Calculated properties

hexagonal-diamond Ge, (0001) surface, terminated by Ge over Ge by DFT-r2SCAN => outer atoms move out from slab middle (Ge) 0.00 Å
SnCaP (P4/nmm), (110) surface, terminated by SnCaP over SnCaP by r²SCAN+rVV10 => work function 3.87 eV
SnBrCl (Pnma), (001) surface, terminated by Br over Sn by r²SCAN+rVV10 => tensile surface stress averaged over directions 0.1 N/m
monoclinic HfO2 (P21/c), Mg_Hf-C_O by PBE0 (remark: the host may rearrange around C_O–Mg_Hf(+4); C_O–Mg_Hf(+4) may not be converged; the host may rearrange around C_O(+6); C_O(+6) may not be converged) => binding energy (positive if they attract) (C_O(+6) + Mg_Hf(-2) → C_O–Mg_Hf(+4)) 4.17 eV
Sc3Si (P42/n), (110) surface, terminated by Sc over Sc and Si by DFT-r2SCAN => work function 3.08 eV
Na2GeTeO6 (P-31c), (11-24) surface, terminated by NaO over GeTeO4, from the bulk band edges by DFT-HSE06 => ionization energy 7.33 eV
Zn2TeSe (R3m), Fe on Zn's site, site 3a at 0 0 0 by r²SCAN+rVV10 with HSE06 band edges => zero phonon line (electron capture at charge +1) 1.20 eV, relaxation energy (electron capture at charge +1) 0.14 eV, emission peak if radiative (electron capture at charge +1) 1.06 eV, emission width at 300 K (electron capture at charge +1) 0.20 eV
PdTa2S6 (C2/m) by r²SCAN+rVV10 => nearest neighbours (Pd–S) 2.33 Å, nearest neighbours (Ta–S) 2.48 Å
Ba2SiP2 (P21/c), (010) surface, terminated by Ba over Ba and 2 P by r²SCAN+rVV10 => outer atoms move out from slab middle (Ba) -0.10 Å
Sr3B2S6 (C2/c), H_i defect by DD-RSH-CAM => transition level above valence band (+1/-1) 2.04 eV, transition level below conduction band (+1/-1) 2.19 eV
NbO2 (C2/m), (001) surface, terminated by O over Nb by DFT-r2SCAN => work function 5.15 eV
GaCuSeS (I212121), N_S defect by r²SCAN with HSE06 band edges => unpaired electrons (charge 0) 1, unpaired electrons (charge -1) 0.00